DFT results

Task: estimate the rev-vdW-DF2 result for the (001) surface plane of ScAlN2 (space group I41/amd, no. 141) (film 4.2 angstroms in thickness) (remark: doubtful: it includes the strain energy of another functional's geometry).
Answer: specific surface energy 1.57 J/m2